Simulation summary

According to r2SCAN meta-GGA, a ZnBeSe<sub>2</sub>(110) slab in Pmc2<sub>1</sub>, no. 26 has an E<sub>vac</sub> − E<sub>VBM</sub> of 6.0 eV.
At the r2SCAN meta-GGA level, a Zn<sub>8</sub>(SeO<sub>5</sub>)(SeO<sub>4</sub>)<sub>7</sub>(11-1) slab in P1, no. 1 (remark: may be polar) shows a γ<sub>surf</sub> of 0.5 J/m².
At the r²SCAN+rVV10 level, Mn<sub>4</sub>Cr<sub>6</sub>Si<sub>2</sub>Te<sub>15</sub> in P31m, no. 157 shows a site magnetic moment (max.) of 4.25 μ_B, a μ_0M_s of 0.34 T, a spin polarization ratio at the Fermi energy (absolute value) of 100 % and an energy by which FM order is favored over the best competing order of -20 meV per magnetic atom.
At the r2SCAN meta-GGA level, CmSiO<sub>4</sub> in I4<sub>1</sub>/amd, no. 141 shows a site magnetic moment (max.) of 6.04 μ_B, a μ_0M_s of 0.91 T, a spin polarization ratio at the Fermi energy (absolute value) of 100 % and an energy by which FM order is favored over the best competing order of 82 meV per magnetic atom.
At the r2SCAN meta-GGA level, Fe<sub>3</sub>Pt<sub>2</sub>Al in P2/m, no. 10 shows a formation energy of -0.4 eV per atom.
At the r²SCAN+U level, Ti<sub>11</sub>RuO<sub>24</sub> in C222, no. 21 (remark: the magnetic order is undecided) shows a site magnetic moment (max.) of 1.14 μ_B, a μ_0M_s of 0.06 T and an energy by which FM order is favored over the best competing order of 0.0 meV per magnetic atom.
At the r²SCAN+rVV10 level, an Y<sub>6</sub>Mg<sub>3</sub>O<sub>2</sub>N<sub>2</sub>Se<sub>6</sub>F<sub>2</sub>(112) slab in P-1, no. 2 shows an E<sub>vac</sub> − E<sub>VBM</sub> of 5.3 eV.
According to r2SCAN meta-GGA, Cu2GeTe2S in Imm2 has a volume per atom of 24 A^3/atom.
At the HSE06 hybrid DFT level, Lu<sub>2</sub>HfSnS<sub>6</sub> in C2/m, no. 12 shows a calculated E<sub>g</sub> of 1.9 eV.
At the r2SCAN meta-GGA level, a ZrTi<sub>4</sub>N<sub>5</sub>(310) slab in I4/m, no. 87 shows an E<sub>vac</sub> − E<sub>F</sub> of 2.6 eV.
According to r2SCAN meta-GGA, a Ti<sub>14</sub>Nb<sub>5</sub>O<sub>4</sub>N<sub>17</sub>(3-12) slab in P-1, no. 2 has an E<sub>vac</sub> − E<sub>F</sub> of 2.9 eV.
According to r2SCAN meta-GGA, PrCoB<sub>4</sub> in I4/mmm, no. 139 (remark: 4f moments left out; the magnetic order is undecided) has a magnetic moment of 0.1 μB per atom.